DFT results

A neutral Mg vacancy defect in MgScS2 in R-3m, no. 166 (calculated in a cell of 28 atoms) was studied in GAM, where its density of states within about 0.4 eV of the Fermi energy equals 0.427 states/eV per atom.
Within HISS, Ta5Ni4P4 in P-1, no. 2 is found to have a density of states within about 0.4 eV of the Fermi energy of 0.236 states/eV per atom.
Within PBEsol, Se on the S site in PtSbS in P213, no. 198 (site fraction 1/8) is found to have a density of states within about 0.4 eV of the Fermi energy of 0.417 states/eV per atom.
Within HSE06, Ti on the Nb site in ordered Ta0.5Nb0.5 in Fd-3m, no. 227 (site fraction 1/16) is found to have a density of states within about 0.4 eV of the Fermi energy of 1.161 states/eV per atom.
Within HISS, As on the Ti site in alpha-TiAu (site fraction 1/16) is found to have a density of states within about 0.4 eV of the Fermi energy of 0.336 states/eV per atom.
Sr2Pd3Ge in R-3m, no. 166 was studied in r2SCAN+SOC, where its density of states within about 0.4 eV of the Fermi energy equals 0.407 states/eV per atom.
SnAs (tin arsenide) in I4mm, no. 107 was studied in WC, where its density of states within about 0.4 eV of the Fermi energy equals 0.299 states/eV per atom.
WMoRuIr in Pmmm, no. 47 was studied in r2SCAN, where its density of states within about 0.4 eV of the Fermi energy equals 0.740 states/eV per atom.
Within r2SCAN, a neutral N interstitial in Zr3IrRh2Zn3 in P31m (27-atom cell) is found to have a density of states within about 0.4 eV of the Fermi energy of 0.628 states/eV per atom.
Within r2SCAN+rVV10+SOC, neutral antisite Al on the La sublattice in La2Cu3ZnAl4 in P-4m2, no. 115 (calculated in a cell of 30 atoms) is found to have a density of states within about 0.4 eV of the Fermi energy of 0.449 states/eV per atom.
Within LDA, YPt6B2 in P6/mmm, no. 191 is found to have a density of states within about 0.4 eV of the Fermi energy of 0.309 states/eV per atom.
Within r2SCAN, neutral C in an interstitial position in HfTi2Si2 in P4/mbm, no. 127 (calculated in a cell of 30 atoms) is found to have a density of states within about 0.4 eV of the Fermi energy of 0.582 states/eV per atom.
CaPd2In7 in I4/mmm, no. 139 was studied in TM, where its density of states within about 0.4 eV of the Fermi energy equals 0.380 states/eV per atom.
Within HSE03, Ga5N4As in R3m is found to have a density of states within about 0.4 eV of the Fermi energy of 0.073 states/eV per atom.
Cu on the Rh site in Ti5Rh3 in Im-3m, no. 229 (site fraction 1/12) was studied in rMS-RPBEl, where its density of states within about 0.4 eV of the Fermi energy equals 1.067 states/eV per atom.
Within PBEsol, Mg on the Mo site (6-fold site) in Mo3B2 in P4/mbm, no. 127 (dopant: Mg, 16.7%) is found to have a density of states within about 0.4 eV of the Fermi energy of 0.347 states/eV per atom.
Sn substituting for V in VIr3 in Pm-3m (1 in 8) was studied in HSEsol, where its density of states within about 0.4 eV of the Fermi energy equals 0.344 states/eV per atom.
A neutral Zr-on-In antisite in Zr3InCN in P-3m1 (36-atom cell) was studied in LDA, where its density of states within about 0.4 eV of the Fermi energy equals 0.447 states/eV per atom.
Mg substituting for Zn (site 1 of 2) in SrZn3 in Pmmn (8.33% Mg) was studied in PBEsol, where its density of states within about 0.4 eV of the Fermi energy equals 0.509 states/eV per atom.
Within r2SCAN+D4, Li on the Ga site (site 1 of 2) in MgGa3 in I4/mmm, no. 139 (dopant: Li, 3.7%) is found to have a density of states within about 0.4 eV of the Fermi energy of 0.341 states/eV per atom.
YZrCo2 in P4/mmm, no. 123 was studied in r2SCAN+rVV10, where its density of states within about 0.4 eV of the Fermi energy equals 0.469 states/eV per atom, its spin polarisation of the electronic states near the Fermi level equals 36.55 % and its max. atomic spin moment ms equals 1.323 μ_B.
W on the Zr site (14-fold site) in Zr5Si3 in Fmmm, no. 69 (site fraction 1/20) was studied in LDA, where its density of states within about 0.4 eV of the Fermi energy equals 0.909 states/eV per atom.
W on the Cr site in Cu4CrSe4 in I-42m, no. 121 (site fraction 1/4) was studied in vdW-DF-C09, where its density of states within about 0.4 eV of the Fermi energy equals 0.429 states/eV per atom, its spin polarisation of the electronic states near the Fermi level equals 81.03 %, its net spin magnetic moment per cell equals 7.998 μ_B and its max. atomic spin moment ms equals 2.734 μ_B.
Within HSE12s, Ag2In3Bi in Fmm2, no. 42 is found to have a density of states within about 0.4 eV of the Fermi energy of 0.368 states/eV per atom.
Within HSE06, a neutral Sn vacancy defect in ordered Ba0.5Sr0.5ZnSn in P-3m1, no. 164 (calculated in a cell of 24 atoms) is found to have a density of states within about 0.4 eV of the Fermi energy of 0.322 states/eV per atom.
Within r2SCAN+D4, BaLa2Se3 in P-3m1, no. 164 is found to have a density of states within about 0.4 eV of the Fermi energy of 0.452 states/eV per atom.
PdAl2 in Pnma, no. 62 was studied in HSE06, where its density of states within about 0.4 eV of the Fermi energy equals 0.180 states/eV per atom.
A neutral Au vacancy defect (site 1 of 2) in Au2Cu4Sn5Bi in P3m1, no. 156 (calculated in a cell of 36 atoms) was studied in HISS, where its density of states within about 0.4 eV of the Fermi energy equals 0.291 states/eV per atom.
Neutral antisite Al on the Hf sublattice in Hf3RhCoCuAl3 in P-6, no. 174 (calculated in a cell of 27 atoms) was studied in r2SCAN+SOC, where its density of states within about 0.4 eV of the Fermi energy equals 0.405 states/eV per atom.
Within HSE06, Al on the Ga site in Sr4GaSi3 in Pmm2, no. 25 (site fraction 1/4) (remark: doubtful: the average over energy may be far from the value at the Fermi level itself, and can even change the other way) is found to have a density of states within about 0.4 eV of the Fermi energy of 0.258 states/eV per atom.
A neutral Ga vacancy defect in ordered TiRhNiGa0.5Al0.5 in P-4m2, no. 115 (calculated in a cell of 32 atoms) was studied in PBEsol, where its density of states within about 0.4 eV of the Fermi energy equals 0.814 states/eV per atom.
Within optPBE-vdW, Cl on the P site (6-fold site) in LaCo5P3 in Cmcm, no. 63 (site fraction 1/12) is found to have a density of states within about 0.4 eV of the Fermi energy of 0.804 states/eV per atom.